Within HSE06 hybrid DFT, F on O's site next to interstitial F in monoclinic ZrO2 (P21/c) (in its lowest form at each charge) (remark: the supercell may bias an open shell's anisotropy; not checked against measurements) is found to have a ∂E^f/∂ε_biax, (001) plane, tensile ε > 0, q = +1, E_F = VBM of 38 meV/% and a first derivative of the defect formation energy with respect to tensile strain, [100] uniaxial stress, q = +1, Fermi level pinned at the top of the valence band of 27 meV/%. Within ωB97M-V//r2SCAN+rVV10 with a CCSD(T) cluster correction, the reaction SiH2Cl* + H* → SiH2* + HCl(g) (elimination from an adsorbed fragment; the group's Cl leaves with the other site's H, and its Si atom bonds to that site) at neighbouring atoms of two dimers in one row (Si-SiH2Cl and Si-H) on H-terminated Si(001)-(2×1) except at the reaction site (slab model with a 2.36 nm² lateral cell) (remark: not checked against measurements) is found to have a ΔE_rxn (separated products) of 2.12 eV, an energy change of reaction up to the adsorbed products of 1.94 eV and an energy required to desorb the gaseous product of 0.18 eV. Within RPBE//r2SCAN+rVV10, a neutral Sn atom on Si's site in clean Si(001)-2×1, calculated in a cell of four dimers (slab model with a 1.18 nm² lateral cell) (remark: r2SCAN+rVV10 missed its lab check) is found to have a layer-9-to-top-layer segregation energy, negative values favour segregation of -1.09 eV, a segregation energy from the ninth to the second atomic layer, negative if favourable of -0.33 eV, a layer-9-to-layer-3 segregation energy, inter-row position, negative values favour segregation of -0.34 eV, a ΔE_seg (L9 → L3, sub-dimer-row site), <0 favourable of -0.15 eV, an E_seg(9→4), inter-row site, negative = favourable of -0.23 eV and an E(layer 4, under a dimer row) − E(layer 9) of 0.10 eV. Within DFT (PBEsol), N diffusion in bulk hcp Ru (remark: the same calculation in r2SCAN missed its lab check) is found to have a migration barrier of the interstitial N of 1.06 eV. A Ga atom (bonded to 4 O; 3.50 Å from the defect) at interstitial H (charge -1; as H on metal; nearest metals Zn at 1.7 Å, In at 2.1 Å, Zn at 2.9 Å, In at 2.9 Å and Ga at 3.3 Å) in amorphous InGaZnO4 with a low mass density of 4.75 g cm⁻³ was studied in r2SCAN meta-GGA (remark: such values missed their lab check; a learned potential made the glass; usually not the lowest form at this charge), where its C_Q (e²qQ/h) of ⁷¹Ga equals 7.8 MHz and its η_Q equals 0.76. Within DFT (PBEsol), randomly located silicon vacancy defects (V_Si) in titanium disilicide (Cmcm) (5% of Si sites, equivalent to 3.0 per 100 total lattice sites) is found to have a mass density of 4.06 g cm⁻³ and a ΔV/V_0 vs. the defect-free crystal with equal site count (uncertainty ≥ 0.5 percentage points) of -0.8 %. Within r2SCAN meta-GGA, wurtzite AlN with Zn on 8.33% of the cation sites and Si on 8.33% of the cation sites ((0001) film at +1% biaxial strain, one quasi-random Al40Zn4Si4N48 cell) (remark: the same calculation in r2SCAN+rVV10 missed its lab check) is found to have an ε_∞,⊥ of 4.34 and an ε∞ (E ∥ c) of 4.53. The reaction Cu* + HCl(g) + pyridine(g) → CuCl(py)(g) + 0.5 H2(g) (py = pyridine) at the added Cu atom (originally bonded to 3 Cu) on adatom on Cu(111) (periodic surface cell, 1.37 nm² in area) was studied in rev-vdW-DF2//r2SCAN+rVV10 (remark: not checked against measurements), where its ΔE_rxn per atom removed (overall reaction) equals -0.84 eV. Within r2SCAN+rVV10, the reaction Al-O + HF → Al-F + H-O of one molecule with one Al-O bond in HfAl2O5 in the amorphous state (for one representative 1.84 Å Al–O bond, attacked Al coordinated by 6 O, leaving O by 3 Al, at 98° and 105° to the breaking bond) (remark: a learned potential made the glass) is found to have a theoretical E_g(Γ) before the molecule arrives of 4.63 eV. GeH3-H oxidation at the Ge-H bond (oxidant: H2O2, solvent: water) (etchant conc. 1 M, single-step oxidation, 3 added explicit H₂O) was studied in ωB97M-V/C-PCM//B3LYP-D4 (remark: this method missed its lab check), where its Gibbs free energy of the reactant complex relative to the separated reactants at 25 °C equals 35.1 kJ/mol and its relative Gibbs energy of the post-reaction complex (25 °C, separated reactants as zero) equals -339.7 kJ/mol. zinc and silicon co-doped zinc blende GaN, 12.5 at.% Zn and 12.5 at.% Si on the cation sublattice (fully relaxed Ga36Zn6Si6N48 supercell, one special quasi-random structure) was studied in r2SCAN+rVV10, where its average effective coordination number of Ga equals 3.9, its mean bond distance of Ga to its bonded neighbours equals 1.938 Å, its average effective coordination number of Si equals 3.9, its mean bond distance of Si to its bonded neighbours equals 1.770 Å, its average effective coordination number of Zn equals 3.9 and its mean bond distance of Zn to its bonded neighbours equals 2.011 Å. Ag in an interstitial position in baddeleyite-type hafnia (μ_tot(q = +3) = 0 μB, μ_tot(q = +2) = 1 μB) was studied in HISS (remark: such values missed their lab check), where its vertical emission energy for recombination of a conduction band electron with the defect in charge state +3 equals 3.79 eV and its vertical optical transition energy for electron ionization at q = +2 equals 6.29 eV.